DFT results

| Formula | Symmetry | System | Method | Remark | Result |
|---|---|---|---|---|---|
| 2-atom Mo cluster on Mo(110), with half a layer of O in threefold hollows (2×1) | - | energetically lowest form found, including reactive binding to the surface | r2SCAN+rVV10 | this method missed its lab check; it reacts with the surface, and a lower structure may well be missing | cluster binding energy per atom vs. separated adatoms on the surface (positive = bound) 1.02 eV; formation energy per metal atom (reference: bulk metal) 1.28 eV; per-atom atomisation energy of the adsorbed cluster into gas-phase atoms, leaving the clean slab 4.71 eV |
| SiO2(101) (α-cristobalite, 4.9 single silanols/nm²) | - | band of the Si-O stretch of OH bonded to Si (mixed with the motion of the slab's own bonds; the lower in wavenumber of 2 such; one mode per cell) at the reacting site after the step O-H* + HfCl4 → O-HfCl3* + HCl, lateral cell size 1.6 nm² | r2SCAN+rVV10 | the product may have lower forms | average interatomic distance in the bonds that stretch 1.634 Å; bond-parallel Cartesian force constant k∥ between the two bonded atoms 25.3 eV/Å²; weight of the assigned motion in the band 56 % |
| gas-phase reaction TeH(NiPr2) → TeH(NHiPr) + propene | - | - | PBE0-D3(BJ) | - | modulus of the imaginary harmonic frequency of the transition structure 1325 cm-1; r‡(C···H), breaking 1.636 Å; r‡(N···C), breaking 1.589 Å; TS N-H bond distance (bond being made) 1.161 Å |
| aqueous-phase reaction of Mo(O)2(OH)(OMo(O)2(OH)) with H2O to give two molecules of Mo(O)2(OH)2 | - | undissociated solutes at 1 mol L⁻¹ in pure water, no explicit solvent molecules | PBE0-D3(BJ)/SMD//B3LYP-D4 | checked against only a few measurements | change in Gibbs energy on reaction at 25 °C 5.8 kJ/mol |
| clean RuAl(110) | - | N atom (in C6H18N3Si; bonded to 2 C and Si; N-C 1.44 to 1.45 Å, N-Si 1.74 Å) of reacted SiH(NMe2)3 (split into C6H18N3Si (on Ru) and H (on Ru)), surface coverage 1.00 nm⁻² | r2SCAN+rVV10 | other products may be lower | height along the surface normal, measured from the adsorbate-free slab's topmost heavy atom 3.5 Å |
| amorphous InGaZnO_x (In/Ga/Zn molar ratio 2/1/1) | - | Ga atom (bonded to 4 O; 2.35 Å from the defect) at interstitial H (charge -1; as H on metal; nearest metals In at 1.8 Å, Ga at 2.4 Å, In at 2.6 Å, In at 3.2 Å and Zn at 3.4 Å) | r²SCAN | such values missed their lab check; a learned potential made the glass; usually not the lowest form at this charge; includes a lasting rearrangement of the glass | nuclear quadrupole coupling constant C_Q of ⁷¹Ga -14.0 MHz; quadrupole asymmetry parameter η 0.24 |
| amorphous TiO2 surface bearing 4.1 OH groups per nm² | - | H2O adsorbed on a full inhibitor layer of aniline (bound by aniline + OH* → C6H6N* + H2O; 2.7 per nm²), lateral cell area: 1.46 nm² | transition-state theory on optB88-vdW//r2SCAN+rVV10 | r2SCAN+rVV10 missed its lab check on layers' densities and losses; one patch of a glass that a learned potential made | Arrhenius parameter Ea of molecular desorption at 250 °C 0.58 eV; log10[k_des,mol (s⁻¹)] at 150 °C 9.2; log10[k_des,mol (s⁻¹)] at 250 °C 10.6; log10[k_des,mol (s⁻¹)] at 350 °C 11.5; log10[k_des,mol (s⁻¹)] at 450 °C 12.1 |
| barium-doped ZrO2, monoclinic P21/c polymorph, 3.12% cation-site substitution, 1.56% of O sites vacant as compensation | - | polar-phase (111) in-plane lattice, ε∥ = +2%, this phase in its lowest-energy epitaxial orientation, single quasirandom Zr31BaO63 supercell | HSE06 on r2SCAN+rVV10 geometries | not checked against measurements | energy difference from the polar Pca2_1 film, E − E_film(Pca2_1) -10.9 meV per formula unit |
| substrate-free ZrO2 film with a thickness of 8 cation layers, cut parallel to the (110) plane of the polar Pca21 crystal | - | polar c axis, coverage of 4 H2O per 37 Å² on each face | LDA on r2SCAN+rVV10 geometries | not checked against measurements | E_form from bulk monoclinic P21/c and free molecular H2O at 0 K -292.3 meV per cation; bulk energy of the parent phase with respect to monoclinic P21/c bulk 40.1 meV per cation |
| a-HfO2 on a-InGaZnO4 | - | O atom (bonded to 3 Hf at 2.09 to 2.22 Å and 1 Zn at 2.17 Å; 1.5 Å into the amorphous HfO2 from the interface) in a stack | r2SCAN ΔSCF on HSE06 geometries | atoms' shifts narrowly missed their lab check; one small model of the interface; the band offset between the layers probably has the wrong sign | O 1s binding energy shift relative to the average inside the amorphous InGaZnO4 -0.29 eV |
| the gas-phase protolysis RhCl3 + HCOOH → Rh(HCOO)Cl2 + HCl | - | - | ωB97X-D3(BJ) | a ground state's spin is unsure | ΔSr(T = 298 K, P = 1 bar) -21.1 J/(mol K); zero-point vibrational energy contribution to the heat of reaction -11.3 kJ/mol |
| bare Cu(111) slab | - | reaction Hf(NMe2)4 → C8H23HfN4* + H* (by C-H scission; Hf(NMe2)4 = tetrakis(dimethylamido)hafnium) at a full inhibitor layer of 3-hexyne (bound by hexyne → C6H9* + ½ H2; 2.7 per nm²), less one molecule per cell,, lateral cell area: 1.48 nm² | r2SCAN+rVV10 | an unconfirmed saddle; the inhibitors move aside, over an unknown barrier | transition-state Bader charge of the reacting Cu atom 0.08 e; transition-state Bader charge of the reacting C atom 0.54 e; transition-state Bader charge of the reacting H atom -0.27 e |
| clean TiN(100) | - | surface Ti atom (bonded to 5 N, and to Si of the adsorbate; level with the adsorbate-free surface's top heavy atom) beside reacted SiH2Cl2 (split into ClH2Si (on Ti) and Cl (on Ti)), surface coverage 0.86 nm⁻² | RPBE ΔSCF on r2SCAN+rVV10 geometries | its lab check passed, but had no case like this; other products may be lower | XPS chemical shift of Ti 2p3/2 from the substrate component 0.01 eV |
| adlayer of atomic Si on Si-terminated PtSi(011) (axes b < a < c) | - | simulation cell of 1.58 nm² in the surface plane | r2SCAN+rVV10//rev-vdW-DF2 | not checked against measurements; lies above a mixture of thinner and denser layers in rev-vdW-DF2 | mean reaction energy per adsorbate for forming the adlayer from SiH4(g) and H2(g), at 2.5 nm⁻² -0.05 eV; mean reaction energy per adsorbate for forming the adlayer from SiH4(g) and H2(g), at 5.1 nm⁻² -0.04 eV |
| tetragonal Ru2LaSi2 | I4/mmm, no. 139 | r2SCAN-relaxed structure | HSE06 + Boltzmann transport with a constant mean free path | the same calculation in r2SCAN missed its lab check; so anisotropic that a polycrystal's value can lie far from the mean | effective carrier density derived from the magnitude of the averaged Hall coefficient at 295 K 2.35 ×10²² cm⁻³; Hall-effect mobility at 295 K per nm of carrier mean free path 1.51 cm²/Vs |
| Si dangling bond (backed by two Si and one O) with P in place of the Si near the interface of HfO2 on Si(001) | - | interface 1 (HfO2 on the upper Si(001) face), 0.5 Å into the Si | TASK | one site in one model; a metastable level in HSE06; the same calculation in HSE06 missed its lab check | (0/-1) charge transition level above the Si VBM 0.80 eV; (-1/-2) charge transition level above the Si VBM 0.52 eV |
| HfO2 | Pca21 | Ta on Hf's site, net spin 1 μB at charge -4 and 0 μB at charge -5 | r²SCAN | an unsure charge correction; the host itself traps this carrier about as well; this method missed its lab check | (4-/5-) level relative to the valence band maximum 4.90 eV; (4-/5-) level's depth below the conduction band minimum 0.04 eV |
| amorphous Al2O3 surface bearing 7.2 OH groups per nm² | - | reaction O-[C4H12NSi]* + MoOCl4 → O-MoCl4(O[C4H12NSi])* at a full inhibitor layer of bis(dimethylamino)dimethylsilane (bound by SiMe2(NMe2)2 + H* → SiC4H12N* + C2H7N; 1.8 per nm²), 1.11 nm² slab cell, gas phase at 10 Pa | transition-state theory on HSE06-D3(BJ)//r2SCAN+rVV10 | not checked against measurements; from a constrained structure, not a true saddle; its electronic state is in doubt; one patch of a glass that a learned potential made; the slab has a lower form; with estimated vibrations | log10 of the rate constant from the adsorbed state in s⁻¹ at 400 °C 0.2 |
| lone copper adatom on a pseudomorphic Ta monolayer film on W(110) | - | - | r2SCAN+rVV10 | the added element's arrangement is assumed | distance to the closest Ta atom at the energetically most favorable site 2.55 Å; zad − z_top(clean) at the lowest-energy site 1.96 Å; QTAIM (Bader) charge at the minimum-energy site -0.41 e; abs(ms) of the adatom from Hirshfeld partitioning, lowest-energy adsorption site 0.00 Bohr magnetons |
| 4H-SiC | - | vacant C site (Va_C), at a cubic (k) C lattice site, total spin moment 0 μB in the 0 charge state and 1 μB in the -1 charge state | HSE | one charge is never the lowest (negative U) | ΔQ in the one-dimensional configuration coordinate diagram (0/-1) 2.25 amu^½ Å; largest single-atom relaxation between charge states 0 and -1 0.24 Å |
| Be_B defect in a freestanding h-BN monolayer | - | - | r2SCAN+rVV10 | such values missed their lab check | (0/-) level relative to the valence band maximum 1.07 eV; ε(0/-1) − E_vac -4.97 eV |
| the reaction MoOCl3* → MoOCl2* + Cl* on Mo/Si-terminated tetragonal MoSi2(110) | - | - | r2SCAN+rVV10//rev-vdW-DF2 | this method puts whole depositions too far uphill | reaction energy at infinite separation of the adsorbed species 0.07 eV |
| H-covered Si(001)-2×1, strained by −1.5% in its plane | - | reaction Ge2H6(g) + H* → GeH3* + GeH4(g) (exchange with a surface group; the molecule's Ge atom gives one of its own H atoms to the leaving group, and takes the surface's) at a surface Si atom, 2.29 nm² cell | transition-state theory on r2SCAN+rVV10 | not checked against measurements | log10 of the number of barrier crossings per second per free site from the gas at 1 Torr, 400 °C -8.4; log10 of the number of barrier crossings per second per free site from the gas at 1 Torr, 600 °C -5.8; log10 of the number of barrier crossings per second per free site from the gas at 1 Torr, 800 °C -4.1; log10 of the number of barrier crossings per second per free site from the gas at 1 Torr, 1000 °C -2.9; log10[k(400 °C)/s⁻¹], starting from the adsorbed state 0.6; log10[k(600 °C)/s⁻¹], starting from the adsorbed state 3.6 |
| rock salt Al0.75Sc0.25N with In on 12.5% of the cation sites | - | stress-free, one quasi-random Al30Sc12In6N48 cell | GGA-PBEsol | the same calculation in r2SCAN+rVV10 missed its lab check | total energy relative to the wurtzite structure 164.7 meV per formula unit |
| a-C:H with 36 at.% H (modeled as C96H54) | - | one He atom, at the bottleneck of one cell, 23-membered C ring, centered 1.66 Å from the nearest atom of the unperturbed glass, shortest contact He–H 1.74 Å | r2SCAN on r2SCAN+rVV10 geometries | not checked against measurements; the glass is a bond-switching model | permeation energy barrier ΔE_perm (top of the easiest pathway through the glass, with the free gas as zero) 0.55 eV; activation energy for diffusion, from the most stable site to the top of the easiest path through the glass 0.50 eV |
| polar orthorhombic (Pca2_1) Hf0.5Zr0.5O2, Gd on 6.25% of cation sites, Ce on 3.12% of cation sites, compensating O vacancies on 1.56% of O sites | - | zero stress, single Zr15Hf14Gd2CeO63 SQS, homogeneous polarization switching via the tetragonal phase | HSE06 on r2SCAN+rVV10 geometries | not checked against measurements | ferroelectric switching barrier 43.5 meV per formula unit |
| Si0.5Ge0.5(100)(2×1) with one Cl per dimer atom | - | etch step (*Si)2(*SiCl)GeCl → the surface without it + GeCl2(g) (GeCl2 leaving, with its neighbour's Cl), Ge site, starting bonds (Å): Cl 2.16, Si 2.40, Si 2.41, Si 2.46, cell 1.22 nm² | RPBE//r2SCAN+rVV10 | r2SCAN+rVV10 missed its lab check on desorption; for the first to leave a perfect terrace; one random arrangement of the alloy; other bonds change too | reaction energy to the separated products 2.69 eV |
| hexagonal Pb3CdZr5 | P6_3/mcm, no. 193 | r2SCAN-relaxed structure | PBEsol + Boltzmann transport with a constant mean free path | the same calculation in r2SCAN missed its lab check; so anisotropic that a polycrystal's value can lie far from the mean | normal Hall coefficient at 295 K (low field along a, negative for n-type conduction) -4.36 ×10⁻¹⁰ m³/C; ordinary part of the weak-field Hall coefficient at 295 K for H//c (RH < 0 if electron-like) 17.8 ×10⁻¹⁰ m³/C; direction-averaged initial slope dρ_H/dB of the ordinary Hall resistivity at 295 K (negative if electron-like) 3.03 ×10⁻¹⁰ m³/C |
| amorphous Si3N4 surface with 4.3 F atoms and 4.3 NH groups per nm² | - | reaction N-H* + SiMe3(NMe2) → N-SiMe3* + HNMe2 (SiMe3(NMe2) = (dimethylamino)trimethylsilane), 1.16 nm² slab cell, gas phase at 10 Pa | transition-state theory on ωB97M-V//r2SCAN+rVV10 | r2SCAN+rVV10 missed its lab check on sticking probabilities; its edge-sharing tetrahedra may be unusually reactive; one patch of a glass that a learned potential made; the slab has a lower form | log10(r_net / s⁻¹) per site at 150 °C, competing reactions neglected -7.6; log10(r_net / s⁻¹) per site at 250 °C, competing reactions neglected -6.6; log10(r_net / s⁻¹) per site at 350 °C, competing reactions neglected -5.9; log10(r_net / s⁻¹) per site at 450 °C, competing reactions neglected -5.3 |
| InGaZnO4 in the amorphous phase | - | O atom (bonded to 4 In; 2.79 Å from the defect) at interstitial H (charge -1; as H on metal; nearest metals Zn at 1.8 Å, In at 1.8 Å, In at 2.6 Å, In at 3.2 Å and Ga at 3.3 Å) | HSE06 on r2SCAN geometries | such values missed their lab check; a learned potential made the glass; usually not the lowest form at this charge; includes a lasting rearrangement of the glass | ¹⁷O C_Q 3.25 MHz |
| the aqueous conversion of [In(C4H3O4)(OH)(H2O)4]⁺ (octahedral, singlet, ligand bound by 1 carboxyl O, protonated at carboxyl O) to [In(C4H3O4)(OH)(H2O)3]⁺ (octahedral, singlet, ligand bound by 2 carboxyl O, protonated at carboxyl O) | - | balanced by liquid water; ligand, in any protonation state: maleate | r2SCAN-D4/SMD//B3LYP-D4 with no outer waters | not checked against measurements | standard Gibbs energy change at 25 °C 4.1 kJ/mol |
| Al2O3/Al0.25Ga0.75N(0001) interface | - | O atom (bonded to 3 Al at 1.78 to 1.86 Å; 5.3 Å from the defect's centre; 3.4 Å into the amorphous Al2O3 from the interface at the Ga face (0001) of Al0.25Ga0.75N) at an O vacancy (charge 0; 4.8 Å into the amorphous Al2O3 from the interface at the Ga face (0001) of Al0.25Ga0.75N) in a stack | HSE | one small model of the interface; the glass has partly ordered; atoms move off their sites | oxygen partial atomic charge (IAO scheme, ground state) -0.89 e |